DFT results

## 4H-SiC, F substitutional on C, 4H structure, F displaced from the hexagonal carbon site on relaxation, defect charge -1
DFT-r2SCAN results
F off-site displacement Δr: 0.84 Å